First-principles data

An O atom (bonded to 1 Ga and 3 Zn; 3.55 Å from the defect) at an O vacancy (charge +2; the missing O was bonded to 1 In, 1 Ga and 2 Zn; nearest metals Ga at 2.0 Å, Zn at 2.1 Å, Zn at 2.2 Å, In at 2.4 Å and Ga at 3.5 Å) in amorphous InGaZnO4 was studied in HSE06 on r2SCAN geometries (remark: such values missed their lab check; a learned potential made the glass), where its C_Q (e²qQ/h) of ¹⁷O equals -2.64 MHz.